Calculations on Pb3CdSSeTe2 (Cm) with DFT (r2SCAN) yield a wavenumber of the lowest-lying optical phonon at the Brillouin zone centre (negative if imaginary) of 32.50 cm^-1.
With DFT-LDA, we obtain for Mg2CaAs2 (P-3m1) a calculated Eg (direct) of 1.500 eV.
With DFT (PBEsol), we obtain for SnHgLi2SeTe3 (Cm) a wavenumber of the lowest-lying optical phonon at the Brillouin zone centre (negative if imaginary) of 30.26 cm^-1.
With rVV10, we obtain for Ge2S3 (R-3) (+1% uniaxial strain along [0001]) a V/N of 21.9 Å^3/atom.
With BLYP, we obtain for 2H-CuYO2 (+1% biaxial strain in the (0001) plane, other dimensions held) a calculated Eg (direct) of 2.655 eV.
Calculations on ZnCuBa4 (P4/mmm) with PET-OMat-S (machine-learned potential) yield a bulk modulus B0 of 14 GPa.
Calculations on Be2CdSTe2 (C222) with DFT-LDA (remark: doubtful: the gap is so narrow that the bands may be crossed or inverted) yield a calculated Eg (direct) of 0.441 eV.
With DFT-LDA, we obtain for Bi2GaInS2 (Cm) (remark: doubtful: the gap is so narrow that the bands may be inverted) an orientationally averaged effective hole mass (harmonic average) of 0.177 m0.
Calculations on Al2GaSb3 (C222_1) with DFT (PBEsol) yield a polycrystalline transverse sound velocity of 2.520 km/s and a Debye temperature (elastic) of 271.3 K.
Calculations on Al3Pt5 (Cmmm) with PET-OMAD-S (machine-learned potential) yield a GH of 74.96 GPa, a VRH Young's modulus of 200.9 GPa, a Poisson's ratio (Voigt–Reuss–Hill average) of 0.340, a speed of sound (longitudinal, polycrystalline) of 4.503 km/s, a polycrystalline transverse sound velocity of 2.217 km/s and a Debye temperature (elastic) of 304.8 K.
Calculations on lithium niobate-type TiMgO3 with PBEsol+DMFT yield a maximum long-time d-shell magnetic moment in the paramagnetic phase of 0.000 μB and a largest equal-time local magnetic moment of any d shell of 1.169 μB.
Calculations on TaLaBa2Se6 (R-3) with hybrid DFT (HSE06) yield a calculated Eg (direct) of 1.458 eV, an orientationally averaged effective hole mass (harmonic average) of 0.343 m0, a GH of 12.00 GPa, a VRH Young's modulus of 33.33 GPa, a single-crystal elastic constant C11 of 87.52 GPa and a single-crystal elastic constant C12 of 47.49 GPa.
Calculations on Cu4Ni2PtRh (Fmm2) with AM05 (remark: doubtful: it includes the strain energy of another functional's geometry) yield a formation enthalpy of 0.03 eV/atom.
Calculations on AlZnCuSe3 (Cm) with DFT-LDA yield a me* of 0.10 m0.
With GW (G0W0 from HSE06), we obtain for CdCN2 (R-3m) (+0.5% biaxial strain in the (0001) plane) a calculated bandgap of 4.20 eV.
With DFT (r2SCAN), we obtain for Au2HfSc (I4/mmm) (on the lattice of ScHfIr2) a ρλ figure of merit for basal-plane transport of 7.482 10⁻¹⁶ Ω m² and a c-axis resistivity–mean free path product of 9.192 10⁻¹⁶ Ω m².
With DFT (PBEsol), we obtain for InTl2ScCl6 (R3) (-3% uniaxial strain along [1-100]) a lattice parameter along the a axis of 7.415 angstrom, a length of lattice vector c of 18.83 angstrom, a density ρ of 4.248 g/cm3, a mean nearest-neighbour distance of 2.660 angstrom, a min. Tl–1NN distance of 3.117 angstrom and a maximum distance from Tl to its first-shell neighbors of 3.240 angstrom.
Calculations on SrAl2S2Se2 (Cccm) with DFT (PBEsol) yield an orientationally averaged effective hole mass (harmonic average) of 0.744 m0, a GH of 22.76 GPa, a VRH Young's modulus of 56.74 GPa, a maximum zone-centre vibrational frequency of the computational cell of 473.6 cm^-1, a Poisson's ratio (Voigt–Reuss–Hill average) of 0.246 and a speed of sound (longitudinal, polycrystalline) of 4.380 km/s.
With SCAN, we obtain for La2Zn2I (P-6m2) an electronic DOS in a window of about ±0.2 eV centered on the Fermi energy of 0.995 states/eV per atom.
Calculations on Pb2Al2KCs (P4mm) with AM05 yield a V/N of 35.1 Å^3/atom.
Calculations on Si (C2/m) with DFT (r2SCAN) yield a wavenumber of the lowest-lying optical phonon at the Brillouin zone centre (negative if imaginary) of 98.71 cm^-1, a mean κ_lat (T = 300 K) of 63.20 W/(m·K) and an isotopically pure lattice thermal conductivity κ_pure at room temperature, averaged over x, y and z of 65.77 W/(m·K). Measurements on Si (diamond, Fd-3m) find a thermal conductivity of 1.5 W/(cm K).
With PBEsol+DMFT, we obtain for MnBaAs (P4/nmm) a maximum long-time d-shell magnetic moment in the paramagnetic phase of 2.524 μB and a largest equal-time local magnetic moment of any d shell of 2.970 μB.
Calculations on PbSn2ZnTe4 (C2/m) (on the lattice of CdSn2ZnTe4) with DFT (r2SCAN) yield a mean nearest-neighbour distance of 2.979 angstrom and a ⟨dNN⟩ (Pb site, 6-fold coordination) of 3.151 angstrom.
Calculations on Zn2PdY3 (P4/mmm) with DFT (PBEsol) yield an electronic DOS in a window of about ±0.2 eV centered on the Fermi energy of 0.690 states/eV per atom, a GH of 37.47 GPa, a VRH Young's modulus of 96.63 GPa, a single-crystal elastic constant C11 of 120.0 GPa, a single-crystal elastic constant C12 of 57.64 GPa and a single-crystal elastic constant C13 of 56.11 GPa.